Formula & Space group & Method & Calculated band gap [eV] \\
\hline
In4AsP3 & Cm & HSE06 & 1.17 \\
RbK3Na2Sb2 & P3m1 & HSE06 & 0.89 \\